| Compound | System | Functional | Remark | Result |
|---|---|---|---|---|
| amorphous indium gallium oxide with an atomic In:Ga ratio of 2:1 | O atom (bonded to 1 In and 2 Ga; 3.35 Å from the defect) at interstitial H (charge +1; as a hydroxyl; nearest metals Ga at 2.6 Å, In at 2.7 Å, In at 2.8 Å, In at 2.8 Å and Ga at 3.1 Å) | LAK on r²SCAN geometries | such values missed their lab check; a learned potential made the glass | quadrupole coupling C_Q of ¹⁷O 5.82 MHz |
| amorphous indium zinc oxide with an atomic In:Zn ratio of 1:2 | O atom (neighbours Zn at 1.97 Å (which has 4 O), Zn at 1.97 Å (5 O), In at 2.16 Å (5 O), In at 2.21 Å (5 O); 3.61 Å from the defect) at an O vacancy (charge +2; the missing O was bonded to 2 In and 2 Zn; nearest metals Zn at 2.1 Å, Zn at 2.3 Å, In at 2.4 Å, In at 2.4 Å and Zn at 2.8 Å) | LAK on r²SCAN geometries | such values missed their lab check; a learned potential made the glass; includes a lasting rearrangement of the glass | quadrupole coupling C_Q of ¹⁷O 1.77 MHz; field-gradient asymmetry η 0.61 |
| amorphous In-Ga-Zn-O (In:Ga:Zn = 1:3:6) | O atom (bonded to 2 Ga and 1 Zn at 1.81 to 1.98 Å), pristine structure from quench run 8 | HSE06 on r²SCAN geometries | such values missed their lab check; a learned potential made the glass | quadrupole coupling C_Q of ¹⁷O 5.14 MHz |
| amorphous In-Zn oxide (In:Zn = 1:5) | O atom (bonded to 1 In and 3 Zn; 3.33 Å from the defect) at an O vacancy holding two H (charge 0; as two H on metals; the missing O was bonded to 4 Zn; nearest metals Zn at 1.9 Å, Zn at 1.9 Å, Zn at 2.3 Å, Zn at 2.4 Å and Zn at 3.1 Å) | HSE06 on r²SCAN geometries | such values missed their lab check; a learned potential made the glass | quadrupole coupling C_Q of ¹⁷O 1.64 MHz |
| amorphous In-Ga-Zn-O (In:Ga:Zn = 1:4:1) | O atom (bonded to 1 In, 1 Ga and 1 Zn at 1.82 to 2.11 Å), pristine structure from quench run 5 | HSE06 on r²SCAN geometries | such values missed their lab check; a learned potential made the glass | quadrupole coupling C_Q of ¹⁷O 5.51 MHz |
| amorphous In-Ga-Zn-O (In:Ga:Zn = 1:1:4) | O atom (bonded to 1 In, 1 Ga and 2 Zn; 2.81 Å from the defect) at an O vacancy (charge 0; the missing O was bonded to 1 Ga and 2 Zn; nearest metals Ga at 1.5 Å, Zn at 1.7 Å, Zn at 2.2 Å, Zn at 3.1 Å and Zn at 3.2 Å) | HSE06 on r²SCAN geometries | such values missed their lab check; a learned potential made the glass; the sign means little, as η is near 1 | quadrupole coupling C_Q of ¹⁷O -2.88 MHz |
| a-InGaZnO4 cooled at a rate of 270 × 10¹² K/s | O atom (bonded to 2 Ga; 3.70 Å from the defect) at an O vacancy with one H 2.7 Å away (charge -1; as H on metal; the missing O was bonded to 1 In, 1 Ga and 1 Zn; the metals nearest to the vacant site are In at 1.3 Å, Ga at 1.6 Å, Zn at 2.7 Å, In at 3.1 Å and Ga at 3.4 Å) | LAK on r²SCAN geometries | such values missed their lab check; a learned potential made the glass; metals trap two of the electrons, and in HSE06 such forms are almost never as stable as charge +1 | quadrupole coupling C_Q of ¹⁷O -5.05 MHz |
| amorphous In-Ga-Zn oxide (In:Ga:Zn = 1:1:2) | O atom (bonded to 1 In, 1 Ga and 1 Zn; to 1 In, 1 Ga and 2 Zn without the defect; 3.60 Å from the defect) at an O vacancy (charge +2; the missing O was bonded to 1 Ga and 3 Zn; nearest metals Zn at 1.7 Å, Zn at 2.4 Å, Ga at 2.4 Å, Zn at 3.0 Å and Ga at 3.3 Å) | r2SCAN meta-GGA | such values missed their lab check; a learned potential made the glass; includes a lasting rearrangement of the glass | quadrupole coupling C_Q of ¹⁷O 5.69 MHz; field-gradient asymmetry η 0.12 |
| amorphous indium zinc oxide with an atomic In:Zn ratio of 5:1 | O atom (bonded to 3 In and 1 Zn; 2.93 Å from the defect) at interstitial H (charge +1; as a hydroxyl; nearest metals In at 2.4 Å, In at 2.6 Å, Zn at 2.8 Å, In at 2.8 Å and In at 2.8 Å) | r2SCAN meta-GGA | such values missed their lab check; a learned potential made the glass | quadrupole coupling C_Q of ¹⁷O -1.49 MHz; field-gradient asymmetry η 0.69 |
| amorphous In-Ga-Zn-O (In:Ga:Zn = 3:2:1) | O atom (bonded to 3 In and 1 Ga; 2.64 Å from the defect) at interstitial H (charge +1; as a hydroxyl; nearest metals Ga at 2.5 Å, In at 2.6 Å, Ga at 2.6 Å, In at 2.7 Å and In at 2.8 Å) | LAK on r²SCAN geometries | such values missed their lab check; a learned potential made the glass | quadrupole coupling C_Q of ¹⁷O 2.52 MHz |
| amorphous In2O3 | O atom (bonded to 3 In; 3.79 Å from the defect) at interstitial H (charge -1; as H on metal; nearest metals In at 1.8 Å, In at 2.0 Å, In at 2.9 Å, In at 3.1 Å and In at 3.1 Å) | HSE06 on r²SCAN geometries | such values missed their lab check; a learned potential made the glass; usually not the lowest form at this charge; includes a lasting rearrangement of the glass | quadrupole coupling C_Q of ¹⁷O -3.58 MHz |
| amorphous indium gallium oxide with an atomic In:Ga ratio of 1:1 | O atom (bonded to 1 In and 2 Ga; 2.65 Å from the defect) at an O vacancy holding one H (charge -1; as H on metal; the missing O was bonded to 3 In and 1 Ga; nearest metals In at 1.6 Å, Ga at 1.7 Å, In at 2.4 Å, In at 2.4 Å and Ga at 3.6 Å) | HSE06 on r²SCAN geometries | such values missed their lab check; a learned potential made the glass; metals trap two of the electrons, and in HSE06 such forms are almost never as stable as charge +1 | quadrupole coupling C_Q of ¹⁷O 5.21 MHz |
| amorphous In-Ga-Zn oxide (In:Ga:Zn = 2:1:3) | O atom (bonded to 2 In and 2 Zn; 3.74 Å from the defect) at an O vacancy with one H 2.2 Å away (charge -1; as H on metal; the missing O was bonded to 1 Ga and 2 Zn; the metals nearest to the vacant site are In at 1.6 Å, In at 1.8 Å, Ga at 2.5 Å, Zn at 2.6 Å and Zn at 3.2 Å) | HSE06 on r²SCAN geometries | such values missed their lab check; a learned potential made the glass; the structure isn't a minimum in HSE06; metals trap two of the electrons, and in HSE06 such forms are almost never as stable as charge +1; includes a lasting rearrangement of the glass | quadrupole coupling C_Q of ¹⁷O 3.87 MHz |
| amorphous In-Ga-Zn oxide (In:Ga:Zn = 4:2:3) | O atom (bonded to 1 In, 1 Ga and 1 Zn; 3.29 Å from the defect) at an O vacancy (charge 0; the missing O was bonded to 2 In and 1 Zn; nearest metals In at 1.8 Å, Zn at 2.0 Å, In at 2.1 Å, In at 3.5 Å and Ga at 3.5 Å) | LAK on r²SCAN geometries | such values missed their lab check; a learned potential made the glass; the sign means little, as η is near 1 | quadrupole coupling C_Q of ¹⁷O 4.00 MHz |
| amorphous indium zinc oxide with an atomic In:Zn ratio of 1:1 | O atom (bonded to 1 In and 3 Zn; 3.36 Å from the defect) at interstitial H (charge +1; as a hydroxyl; nearest metals Zn at 2.3 Å, Zn at 2.3 Å, Zn at 2.6 Å, In at 2.6 Å and In at 2.8 Å) | r2SCAN meta-GGA | such values missed their lab check; a learned potential made the glass | quadrupole coupling C_Q of ¹⁷O -1.94 MHz; field-gradient asymmetry η 0.86 |
| amorphous In-Ga-Zn oxide (In:Ga:Zn = 5:1:3) | O atom (bonded to 3 In and 1 Zn; 3.79 Å from the defect) at interstitial H (charge -1; as H on metal; nearest metals In at 1.8 Å, In at 2.0 Å, Zn at 2.5 Å, Zn at 2.7 Å and In at 2.9 Å) | LAK on r²SCAN geometries | such values missed their lab check; a learned potential made the glass; usually not the lowest form at this charge | quadrupole coupling C_Q of ¹⁷O 2.25 MHz |
| amorphous In-Ga-Zn oxide (In:Ga:Zn = 3:1:1) | O atom (bonded to 4 In; 2.93 Å from the defect) at an O vacancy with one H 2.1 Å away (charge -1; as H on metal; the missing O was bonded to 1 In and 3 Zn; the metals nearest to the vacant site are Zn at 1.6 Å, Zn at 1.9 Å, In at 2.0 Å, Zn at 2.7 Å and Zn at 3.3 Å) | LAK on r²SCAN geometries | such values missed their lab check; a learned potential made the glass; it may ionize in a larger cell; metals trap two of the electrons, and in HSE06 such forms are almost never as stable as charge +1 | quadrupole coupling C_Q of ¹⁷O 1.80 MHz |
| amorphous indium zinc oxide with an atomic In:Zn ratio of 2:1 | O atom (bonded to 4 In; 3.87 Å from the defect) at an O vacancy holding one H (charge +1; as H on metal; the missing O was bonded to 3 In; nearest metals In at 2.0 Å, In at 2.3 Å, In at 2.4 Å, In at 3.1 Å and In at 3.2 Å) | LAK on r²SCAN geometries | such values missed their lab check; a learned potential made the glass; the structure isn't a minimum in HSE06 | quadrupole coupling C_Q of ¹⁷O 2.54 MHz |
| amorphous In-Ga-Zn oxide (In:Ga:Zn = 2:1:1) | O atom (bonded to 3 In and 1 Zn at 1.99 to 2.31 Å), defect-free, quenched sample 8 | r2SCAN meta-GGA | such values missed their lab check; a learned potential made the glass | quadrupole coupling C_Q of ¹⁷O -3.10 MHz; field-gradient asymmetry η 0.82 |
| amorphous indium zinc oxide with an atomic In:Zn ratio of 1:3 | O atom (bonded to 1 In and 2 Zn; 2.73 Å from the defect) at interstitial H (charge -1; as H on metal; nearest metals Zn at 1.6 Å, Zn at 1.7 Å, Zn at 2.7 Å, In at 2.9 Å and Zn at 3.2 Å) | LAK on r²SCAN geometries | such values missed their lab check; a learned potential made the glass; usually not the lowest form at this charge; includes a lasting rearrangement of the glass | quadrupole coupling C_Q of ¹⁷O -3.13 MHz |
| amorphous In-Ga-Zn-O (In:Ga:Zn = 3:1:2) | O atom (bonded to 1 In, 1 Ga and 1 Zn; 2.63 Å from the defect) at two interstitial H from a split H2 (charge 0; as one H on metal and a hydroxyl; the metals nearest to either H are Zn at 1.6 Å, Zn at 1.9 Å, Ga at 2.3 Å, Zn at 2.5 Å and In at 2.7 Å) | LAK on r²SCAN geometries | such values missed their lab check; a learned potential made the glass; includes a lasting rearrangement of the glass | quadrupole coupling C_Q of ¹⁷O 4.31 MHz |
| amorphous indium gallium oxide with an atomic In:Ga ratio of 3:1 | O atom (bonded to 2 In and 1 Ga at 1.95 to 2.09 Å), pristine structure from quench run 8 | HSE06 on r²SCAN geometries | such values missed their lab check; a learned potential made the glass | quadrupole coupling C_Q of ¹⁷O 4.25 MHz |
| amorphous indium gallium oxide with an atomic In:Ga ratio of 1:2 | O atom (bonded to 3 Ga; 3.79 Å from the defect) at an O vacancy holding one H (charge +1; as H on metal; the missing O was bonded to 3 Ga; nearest metals Ga at 1.6 Å, Ga at 2.8 Å, Ga at 2.9 Å, In at 3.1 Å and Ga at 3.5 Å) | HSE06 on r²SCAN geometries | such values missed their lab check; a learned potential made the glass | quadrupole coupling C_Q of ¹⁷O 6.14 MHz |
| amorphous In-Ga-Zn-O (In:Ga:Zn = 2:3:1) | O atom (bonded to 2 In, 1 Ga and 1 Zn; 3.05 Å from the defect) at interstitial H (charge +1; as a hydroxyl; nearest metals Ga at 2.5 Å, In at 2.7 Å, In at 2.9 Å, Zn at 3.1 Å and Ga at 3.1 Å) | HSE06 on r²SCAN geometries | such values missed their lab check; a learned potential made the glass | quadrupole coupling C_Q of ¹⁷O 3.26 MHz |